Simulation summary

AlIn3PAs3 (space group Amm2) / PW91 / energy of mixing from In4PAs3 and Al4PAs3 in the Amm2 structure 11.96 meV/atom